DFT results

DFT-r2SCAN run on Ni4Ge3Si in Pm finished: 3p-projected electron count per Si site in the occupied bands = 2.8, band center ε_3p − E_F of occupied Si states = -4.40 eV
DFT-r2SCAN run on Sc4BiSb2Se in P2/m finished: Bi-site V_zz = 1.29 ×10²¹ V/m², asymmetry parameter of the electric field gradient at Bi = 0.97, size of the Bi NMR quadrupolar coupling C_Q = 13.2 MHz, max. NQR freq. (Bi) = 2.02 MHz, Se-site V_zz = 1.60 ×10²¹ V/m², asymmetry parameter of the electric field gradient at Se = 0.55